crystal, functional, saturation magnetic polarisation J_s [T], P(E_F) [%], experiment
Th3P4-type U₃As₄, r2SCAN, 0.44, 100, saturation moment per atom 0.784 μB (Th3P4 type)